First-principles data

## zincblende InN, -1.6% biaxial strain in the (001) plane
vdW-DF2 results
strain energy: 3.706 meV atom⁻¹
average in-plane stress (σ_xx + σ_yy)/2 (tensile > 0): -2.098 GPa

## PbZn3S4 (P-43m)
DFT-r2SCAN results
D_calc: 4.785 g/cm^3
average nearest-neighbor distance ⟨d_NN⟩: 2.431 Å
length of lattice vector a: 5.693 Å
average distance from the Pb site to its 4 nearest neighbors: 2.754 Å

## monoclinic Ca₂LaTaO₆ (C2/m, monoclinic)
MACE-MPA-0 (machine-learned potential) results
V/N: 14.6 Å^3/atom

## cubic NbWCr₂ (Fm3̄m, cubic), on the lattice of VWCr2
DFT-PBEsol results
lowest zone-centre optic mode frequency (negative when imaginary): 238.0 cm⁻¹